Computed values

We ran HSE06 on r²SCAN+rVV10 geometries on a slab model of the orthorhombic Pca21 ZrO<sub>2</sub> (001) surface (free-standing, 6 cation layers) (1×2 slab, polar c axis, 3 added F⁻ at the positive face and as many F on O sites at the negative face per 53 Å² cell) (remark: not checked against measurements) and found that its energy of the crystal that it was cut from relative to the bulk monoclinic (P21/c) phase is 62.7 meV per cation and its vacuum level at the polarization's positive face minus that at its negative face is -0.27 eV.